Computed values

| Formula | Symmetry | Functional | Remark | Share of the crystal's semilocal gap that the face keeps [%] |
|---|---|---|---|---|
| Mg3MoN4 | Pmn21 | derived from a search for surface states (r2SCAN) | may differ on a face or cut of like energy | 86 |